Computed values

cubic Y2O3 in Ia-3, In substituting for Y (site 1 of 2), 1 in 16 by optB88-vdW (remark: doubtful: it includes the strain energy of another functional's geometry) → substitution energy 5.80 eV
Ti2VIr2CoAl2 in P-4m2 by DFT (r2SCAN) → lattice parameter a 4.292 angstrom, c lattice constant 6.089 angstrom
rhombohedral CoS₆Ti₃ in R3̄, (112̄0) surface plane, film thickness 11.5 Å by MVS → E_vac − EF 5.53 eV
MgHfSn2 in R-3m, (10-10) surface, 5.7 Å film by MS-PBEl (remark: doubtful: it includes the strain energy of another functional's geometry) → surface energy per unit area 0.89 J/m^2
Ta2WB2 in P4/mbm, (100) surface, 12.1 Å film by r2SCAN+SOC → calculated band gap 0.00 eV
La3Pt7Ag2 in C2/m, neutral La vacancy (16-fold site), 36-atom cell, from the pure elements by DFT (PBEsol) → formation energy E_f 2.99 eV
tetragonal BaOSSr in I4̄m2 by DFT-LDA → average volume per atom 23.7 A^3/atom
monoclinic NbS₁₀Ta₂V in Pm by r2SCAN+D3(BJ) → average volume per atom 26.9 A^3/atom
Mg8In3 in C2/m by PET-OMat-S (machine-learned potential) → ΔHf -0.07 eV/atom
Ac₂Br₂Si, neutral Si antisite on the Br site (SiBr) in a sheet, supercell of 35 atoms by DFT (r2SCAN) (remark: doubtful: the moment doesn't fit the electron count, so bands are partly filled on this k-mesh) → total spin moment per cell 1.5 μ_B, maximum atom-resolved spin moment 0.044 μ_B
yttrium aluminum garnet (Al₅O₁₂Y₃), Sc substitutional on Y (ScY), 1-in-12 replacement by HSE06+SOC → calculated max. energy gap near EF 6.183 eV, calculated E_LUMO − E_HOMO 6.183 eV; vs observed: undoped Al5O12Y3 (garnet, Ia-3d): optical gap = 6.4 eV (single crystal)
beta-Mg₂Si, (311) surface plane, film thickness 17.2 Å by PET-OMat-S (machine-learned potential) → surface energy per unit area 1.12 J/m^2
CoPdNi2Te6 in R3, Mn substituting for Ni (next to 1 Pd and 6 Te), 1 in 6 by PBEsol+DMFT → maximum long-time d-shell magnetic moment in the paramagnetic phase 2.633 μ_B, largest instantaneous d-shell magnetic moment 2.998 μ_B
monoclinic Cl₂CsFHg in P2₁/m, (010) surface plane, film thickness 11.2 Å by optB88-vdW → E_vac − E_VBM 6.42 eV
hexagonal Hf₈Ti in P6/mmm by OFR2 → ΔHf 0.08 eV/atom
monoclinic As₅BGa₂In₂ in Cm, neutral missing As atom (VAs) (site 5 of 5), supercell of 50 atoms by hybrid DFT (HSE06) → calculated max. energy gap near EF 0.499 eV, calculated E_LUMO − E_HOMO 0.000 eV
tetragonal CGe₄Sn in I4̄m2, (100) surface plane, 7.6 Å thick hydrogen-passivated film by r2SCAN+SOC → N(E) within ~0.2 eV of EF 0.037 states/eV per atom
orthorhombic CaPbSr in Pnma, Sn substitutional on Pb (SnPb), 1-in-8 replacement by PBE0-1/3 → calculated max. energy gap near EF 1.552 eV, calculated E_LUMO − E_HOMO 1.552 eV
monoclinic Al₃Ga₃N₇Sc in Cm, neutral missing Al atom (VAl) (site 3 of 3), supercell of 42 atoms by DD-RSH-CAM (remark: doubtful) → calculated max. energy gap near EF 1.447 eV
tetragonal Au₂Pd₉Pt in P4/mmm, neutral missing Au atom (VAu), 24-atom cell, μi = μi(pure element) by DFT (r2SCAN) → formation energy E_f 1.63 eV
tetragonal Ag₂CuInSe₄ in I4̄2m, (100) surface plane, film thickness 7.1 Å by DFT (PBEsol) → surface energy per unit area 0.22 J/m^2
orthorhombic CoPS in Pmn2₁, (010) surface plane, film thickness 13.1 Å by DFT-LDA → calculated band gap 0.00 eV; vs observed: bulk CoPS (pyrite-type derivative, tetragonal): band gap = 0.4 eV (298 K)
orthorhombic Rh₅Sn in Cmmm, (010) surface plane, film thickness 5.8 Å by N12 → E_vac − EF 4.58 eV
trigonal HfNSc in P3m1, (112̄0) surface plane, film thickness 8.0 Å by HISS → calculated band gap 0.00 eV